First-principles data

HSE06 gives an O vacancy holding one H (charge 0; as H on metal; the missing O was bonded to 1 In, 1 Ga and 2 Zn; nearest metals Ga at 1.9 Å, Zn at 2.0 Å, In at 2.2 Å, Zn at 2.7 Å and Ga at 3.5 Å) in low-density amorphous InGaZnO4 (5.53 g/cm³) (remark: not checked against measurements; a learned potential made the glass; it may ionize in a larger cell) a relative energy referenced to the average of the two adjacent charge states (if positive, not stable at any Fermi level) of 0.32 eV.